## Ag2MgO2Se2Sr2 (I4/mmm)
DFT (r2SCAN) results
incompressibility: 73 GPa

## Al3Cd2CrO8 (R-3m)
hybrid DFT (HSE06) results
theoretical band gap: 4.1 eV